Calculated properties

| Compound | Theory | Remark | Result |
|---|---|---|---|
| InP/In0.5625Al0.4375As0.9375P0.0625 heterojunction on InP(001) | HSE06 + SOC | - | conduction band discontinuity ΔEc (positive if higher in the second layer) 0.158 eV; valence band discontinuity ΔEv (positive if higher in the first layer) -0.201 eV; theoretical Eg(first layer) 1.384 eV; theoretical Eg(second layer) 1.341 eV |
| PtCoO2 (0001)/trigonal SiO2 (01-11) stack | r2SCAN+rVV10 | - | shortest film–substrate distance 1.96 Å; interfacial dipole energy 0.50 eV |
| CdSe (10-10)–Ti2Ga3 interface | r2SCAN with HSE06 band edges | this method failed its lab check | ΦBn -0.18 eV; ΦBp 1.60 eV |
| Mo2GaC (10-10)/TiAl (001) stack | r2SCAN+rVV10 | - | interface separation energy 3.78 J/m²; shortest film–substrate distance 2.11 Å; junction contact potential -0.44 eV |
| F-43m InAs(111)A on P-3m1 MgBe2N2(0001) | r2SCAN+rVV10 with HSE06 band edges | - | valence band discontinuity ΔEv (positive if higher in the film) 1.44 eV; conduction band discontinuity ΔEc (positive if higher in the film) -3.70 eV |
| Ba2ZnO3 (001) on top of Ge (100) | r2SCAN+rVV10 with HSE06 band edges | - | valence band discontinuity ΔEv (positive if higher in the film) -2.99 eV; conduction band discontinuity ΔEc (positive if higher in the film) 0.81 eV |
| Ta2Se (001)/TiSi2 (001) (Fddd) stack | r2SCAN+rVV10 | - | interface separation energy 0.72 J/m²; shortest film–substrate distance 2.83 Å; junction contact potential 0.20 eV |
| monoclinic MoO2 (010)/BaSiO3 (001) interface | r2SCAN+rVV10 with HSE06 band edges | this method failed a lab check: a barrier's change between two metals on one substrate | ΦBn 3.39 eV; ΦBp 3.07 eV |